Simulation summary

We ran r2SCAN+rVV10 on Ba2CrSe3 in Pnma and found that its μ_0M_s is 0.26 T and its P(EF) is 100 %. When Ni9RuGa2 in P4/mmm is calculated with r²SCAN, the μ_0M_s is 0.51 T and the P(EF) is -41 %. When RbNiUS3 in Cmcm is calculated with r²SCAN, the μ_0M_s is 0.080 T and the P(EF) is 100 %. We ran r2SCAN+U on AcMnTeO6 in Cc and found that its μ_0M_s is 0.36 T.